Simulation summary

| formula | symmetry | case | theory | remark | result |
|---|---|---|---|---|---|
| AgGa₃As₂Se₂ | P4̄m2 | substitutional F impurity at the Se site | hybrid DFT (HSE06) | - | transition level above valence band (+1/-1) 0.70 eV; transition level below conduction band (+1/-1) 0.24 eV |
| Sc₃RhC₄ | Immm | - | DFT (r2SCAN) | - | calculated band gap 0.00 eV |
| FeC₆H₂O₄N₂·2H₂O(110) surface | P1̄ | top layer 2 H, then O and FeC₆H₂O₄N₂, from the bulk band edges | r2SCAN+rVV10 | - | electron affinity 3.46 eV |
| CuZn2AlSe4 | I-42m | Zn vacancy, in the growth that favours it most | r2SCAN with HSE06 band edges | further charges may be stable | formation energy with Fermi level in mid gap 0.50 eV |